Computed values

Calculations on ordered Cu₂HgSiTe₁.₅S₂.₅ (space group Pm) with HSE yield a mixing energy relative to Cu₂HgSiS₄ and Cu₂HgSiTe₄ in the Pmn21 structure of 52.44 meV atom⁻¹.